Formula; Symmetry; Case; Functional; Remark; Formation energy with Fermi level in mid gap [eV]
orthorhombic ZnGa2O4 (zinc gallate); Imma; Cl_O defect, 8i site at (0.24, 0.25, 1.0), under the growth conditions most favorable for the defect; r²SCAN with HSE06 band edges; further charges may be stable; 1.06
monoclinic Mg3Al14O24; Cm; N_O defect, Wyckoff 2a (0.92, 0, 0.3), at the chemical potential limit that most favors the defect; r²SCAN with HSE06 band edges; -; 1.36